DFT results

| crystal | symmetry | case | method | remark | density of states within about 0.2 eV of the Fermi level [states/eV per atom] |
|---|---|---|---|---|---|
| Al3Cu2Ag | C2 | - | r²SCAN | - | 0.280 |
| Au5Li2 | C2/m | - | revPBE+D3(BJ) | - | 0.278 |
| TiWC2 (11-20) | P-6m2 | d_slab = 5.4 Å | r²SCAN | doubtful: the k-mesh, or the interpolation on it, may be too coarse | 0.413 |
| ZrHfH4 | C2/m | - | r2SCAN+rVV10 | - | 0.178 |
| CuZrSiP (100) | P4/nmm | d_slab = 3.6 Å | PBEsol | - | 0.410 |
| Li2GaPTe | - | (110) film, about 10 Å thick (on the ordered crystal's own axes), with Ag for the outermost Li | PBE | doubtful | 0.325 |
| Pd2GeSi (100) | Pmn2_1 | d_slab = 3.5 Å | WC | - | 0.423 |
| Sn4Au | - | (001)-oriented slab, around 10 angstroms thick, outermost tin swapped out for bismuth | rev-vdW-DF2 | - | 0.421 |